Calculated properties

crystal & space group & method & result \\
\hline
CdAlSbSe & R3m & PBEsol & elastic stiffness c13 32.35 GPa; elastic stiffness c33 95.21 GPa; elastic stiffness c44 18.99 GPa; Poisson's ratio (Voigt–Reuss–Hill average) 0.313; aggregate compressional wave velocity V$_P$ 4.066 km s⁻¹; v$_t$ (polycrystal) 2.121 km s⁻¹ \\
ScLi2Sb & P4/mmm & PBEsol & elastic stiffness c13 16.75 GPa; elastic stiffness c33 60.70 GPa; elastic stiffness c44 38.44 GPa; ħω_p (directional average) 2.884 eV; Drude ħω_p (ab-plane component) 3.289 eV; Drude plasma energy ħω_p along the c axis 1.822 eV \\
ordered Hf$_{0.5}$Zr$_{0.5}$Zn & P4mm & PBEsol & elastic stiffness c13 90.26 GPa; elastic stiffness c33 158.3 GPa; elastic stiffness c44 69.30 GPa; ħω_p (directional average) 4.448 eV; Drude ħω_p (ab-plane component) 5.016 eV; Drude plasma energy ħω_p along the c axis 3.005 eV \\
Ti2V3CN4 & P-6m2 & r2SCAN & elastic stiffness c13 101.7 GPa; elastic stiffness c33 842.6 GPa; elastic stiffness c44 113.5 GPa; highest spin moment of any atom 0.381 μ_B; Poisson's ratio (Voigt–Reuss–Hill average) 0.256; aggregate compressional wave velocity V$_P$ 9.642 km s⁻¹ \\
Co$_4$NiAu & P4/mmm & r2SCAN & elastic stiffness c13 153.5 GPa; elastic stiffness c33 215.5 GPa; elastic stiffness c44 97.71 GPa; highest spin moment of any atom 1.994 μ_B; Poisson's ratio (Voigt–Reuss–Hill average) 0.321; aggregate compressional wave velocity V$_P$ 5.067 km s⁻¹ \\
PbCd$_5$Te$_6$ & R3 & PBEsol & elastic stiffness c13 30.09 GPa; elastic stiffness c33 36.27 GPa; elastic stiffness c44 8.72 GPa; Poisson's ratio (Voigt–Reuss–Hill average) 0.400; aggregate compressional wave velocity V$_P$ 2.761 km s⁻¹; v$_t$ (polycrystal) 1.129 km s⁻¹ \\
La$_2$CCl$_2$ & P-3m1 & rVV10 & elastic stiffness c13 18.84 GPa; elastic stiffness c33 38.10 GPa; elastic stiffness c44 12.48 GPa; Poisson's ratio (Voigt–Reuss–Hill average) 0.284 \\
Rb$_2$KTeH & P4/mmm & WC & elastic stiffness c13 7.24 GPa; elastic stiffness c33 31.66 GPa; elastic stiffness c44 11.32 GPa; Poisson's ratio (Voigt–Reuss–Hill average) 0.203; aggregate compressional wave velocity V$_P$ 2.951 km s⁻¹; v$_t$ (polycrystal) 1.801 km s⁻¹ \\